Within r2SCAN meta-GGA, I_Te in ZrHfCTe (P6_3mc) (1 out of 8) is found to have a density of electronic states g(E) within roughly 0.4 eV on either side of the Fermi level of 0.283 states/eV per atom.

Pt2Zr2Se7Te (P3m1) was studied in DFT-LDA, where its density of electronic states g(E) within roughly 0.4 eV on either side of the Fermi level equals 0.255 states/eV per atom.

W7Ta (Pm-3) was studied in AM05 (remark: doubtful), where its density of electronic states g(E) within roughly 0.4 eV on either side of the Fermi level equals 0.498 states/eV per atom.

Within DFT-LDA, As_Sn in SnTi3 (Pm-3m) (1 out of 8) is found to have a density of electronic states g(E) within roughly 0.4 eV on either side of the Fermi level of 1.478 states/eV per atom.

Sc_Cu in Cu2SrO3 (Cmmm) (1 out of 12) was studied in BEEF-vdW, where its density of electronic states g(E) within roughly 0.4 eV on either side of the Fermi level equals 0.311 states/eV per atom.

Within HSE06 hybrid DFT, a neutral Ca vacancy in CsCl-type CaPd (Pm-3m) (32-atom cell) is found to have a density of electronic states g(E) within roughly 0.4 eV on either side of the Fermi level of 0.338 states/eV per atom.

Ge3Si4C3 (Cm) was studied in r2SCAN meta-GGA, where its density of electronic states g(E) within roughly 0.4 eV on either side of the Fermi level equals 0.119 states/eV per atom.

Within GGA-PBEsol, Zn3Pt3Pd5 (Cm) is found to have a density of electronic states g(E) within roughly 0.4 eV on either side of the Fermi level of 0.838 states/eV per atom and a ΔE_mix vs. C2/m Pd8Zn3 and C2/m Pt8Zn3 of -2.699 meV atom⁻¹.